HSEsol gives Sc2PtRh7In6 (Pm) (remark: doubtful: it includes the strain energy of another functional's geometry) an energy relative to the composition-weighted average of ScRh4In3 and ScPt4In3 in their R-3m forms of 7.886 meV atom⁻¹.